Simulation summary

We ran rev-vdW-DF2 on wurtzite InAs (P6_3mc) (remark: doubtful: it includes the strain energy of another functional's geometry) and found that its enthalpy of formation is -0.17 eV per atom. Measurements on InAs (F-43m) find a formation enthalpy of -58.601 kJ/mol (298 K).

When ZrTiCo2Ge2 (Pmn21) is calculated with PET-OMat-S (machine-learned potential), the enthalpy of formation is -0.66 eV per atom.

When Ba4Nb2O9 (P6_3/m) is calculated with HSE06, the enthalpy of formation is -2.98 eV per atom.

We ran PET-OMat-S (machine-learned potential) on Pt6Ge3Si (Amm2) and found that its enthalpy of formation is -0.50 eV per atom.

When Co3NiAu2Cu2N2 (Fmmm) is calculated with SevenNet-0 (machine-learned potential), the enthalpy of formation is 0.12 eV per atom.

When YScSe2 (P-3m1) is calculated with r²SCAN, the enthalpy of formation is -1.89 eV per atom.

We ran AM05 on AgAu3Sn4Sb4 (P-43m) and found that its enthalpy of formation is -0.03 eV per atom.

We ran MACE-MPA-0 (machine-learned potential) on MnCoPd2Ni8 (I4mm) and found that its enthalpy of formation is 0.01 eV per atom.